Crystal, Symmetry, Theory, Magnetic moment [μB per atom]
Ni5Pt, P-62m, r²SCAN, 0.7